Simulation summary

V_O + N near the interface of m-HfO$_2$(001) on amorphous SiO$_2$, 1.5 Å from interface 1, on the monoclinic HfO$_2$ side / TASK (remark: one site in one model; the defect moves or rebonds away from this site; includes a wider rearrangement of the stack; the same calculation in HSE06 missed its lab check) / transition level above valence band of monoclinic HfO2 (+5/+3): 0.09 eV / transition level above valence band of monoclinic HfO2 (+3/+2): 0.90 eV